oxidation of the Si–H bond in the silicon cluster model Si(SiH3)3–H by HO2⁻ in aqueous solution, explicit solvation by 2 extra waters, 1 molar etchant, oxidation in more than one elementary step | ωB97M-V/SMD//B3LYP-D4 (remark: this method missed its lab check; probably too high, as this functional overestimates saddles with a long O-O bond) | gas-phase electronic contribution to the activation free energy at 25 °C -57.7 kJ mol⁻¹ | continuum solvation contribution to ΔG‡ at 25 °C 101.9 kJ mol⁻¹ | ZPE contribution to ΔG‡ at 25 °C 1.7 kJ mol⁻¹ | ΔH_therm contribution to ΔG‡(25 °C) -0.3 kJ mol⁻¹ | −TΔS‡ at 25 °C 52.9 kJ mol⁻¹
layered hexagonal (held flat) GaN with Be on 8.33% of the cation sites and Ti on 8.33% of the cation sites, stress-free, one quasi-random Ga40Be4Ti4N48 cell | r²SCAN+rVV10 (remark: not checked against measurements) | a 3.271 Å | c-axis length 4.706 Å
alpha-Al2O3 (R-3c), F on O's site next to F on O's site, charge -1, spin 1/2, about C1 symmetry, nucleus: O with 4 Al at 1.84 to 2.07 Å, 2.98 Å from the atom with the most spin | r²SCAN on HSE06 geometries (remark: this charge is never the stable one) | CQ(¹⁷O) 3.00 MHz | integrated spin magnetization in the atom's Voronoi volume 0.071 electrons
wurtzite ZnO, Fe_i defect, q = +3, 5 unpaired e⁻, directional avg., excl. free-carrier scattering | r²SCAN + T-matrix and Boltzmann transport (remark: this method missed its lab check on dopants that give free carriers; the defect's scattering is probably a little low; leaves out scattering by the defect's spin or reorientation) | number density of defects degrading the 300 K lattice thermal conductivity by 10% 4e+18 cm⁻³ | number density of defects degrading the 300 K lattice thermal conductivity by 50% 6.3e+19 cm⁻³
zinc interfacial diffusion at the coincidence-lattice interface of Ru(0001) against Ti-terminated TiN(111), surface cell ratio 16:13, misorientation 13.9°, ε1 = 0.3% and ε2 = 0.3% in TiN | RPBE (remark: the same calculation in r2SCAN missed its lab check; an idealized interface) | sum of migration energy along [2-1-10] and any defect formation energy 3.35 eV | sum of migration energy along [01-10] and any defect formation energy 3.35 eV | change in diffusion activation energy from bulk to boundary (direction of lowest activation energy) -1.06 eV | Ea,gb(min) − Ea,bulk + ΔE_seg -1.56 eV
SiH4 adsorbed on Si-terminated tetragonal WSi2(112) precovered with 14.5 Si per nm², 1.24 nm² cell | rev-vdW-DF2 (remark: this method missed its lab check on clean surfaces; the surface itself rearranges; the layer rearranges into a lower form than its reference; an adsorbed state may be short-lived; the search may have missed a lower arrangement of the layer) | surface binding energy of the adsorbate, Eb (negative if bound) -0.45 eV | adsorption energy relative to that on the clean surface (positive = destabilized) -0.22 eV
Ga2O3 (C2/m), cleavage through a sheet of interstitial H in the (100) plane, β-gallia-type structure, axes b < c < a, β = 104°, 11.29 H per nm² or 2 per primitive cell of the plane, neutral cell, cut between atomic planes 1.83 Å apart, with O outermost on both sides | r2SCAN (remark: the guests' form in the crystal is probably only metastable) | unrelaxed separation energy at an opening displacement of 0.25 Å 0.144 J/m2 | unrelaxed separation energy at an opening displacement of 0.4 Å 0.286 J/m2 | unrelaxed separation energy at an opening displacement of 0.45 Å 0.334 J/m2 | unrelaxed separation energy at an opening displacement of 0.65 Å 0.518 J/m2 | unrelaxed separation energy at an opening displacement of 0.9 Å 0.704 J/m2 | unrelaxed separation energy at an opening displacement of 1.4 Å 0.942 J/m2
ZnGaInO4 (#10), nearest-neighbor Al_Zn–O_i pair, ordered cations, spin moment of 1 μB in the 0 charge state and 0 μB in the -1 charge state | DD-r²SCAN (remark: one charge is never the lowest (negative U); such values missed their lab check) | structural relaxation energy of the q = 0 state from the atomic positions of the q = -1 state 1.43 eV | Huang–Rhys factor for lattice relaxation after the charge-state change -1 → 0, evaluated in charge state 0 43 | accepting-mode phonon energy ħΩ for charge state 0, along the 0/-1 configuration coordinate 30 meV | structural relaxation energy of the q = -1 state from the atomic positions of the q = 0 state 1.94 eV | Huang–Rhys factor for lattice relaxation after the charge-state change 0 → -1, evaluated in charge state -1 56 | accepting-mode phonon energy ħΩ for charge state -1, along the 0/-1 configuration coordinate 32 meV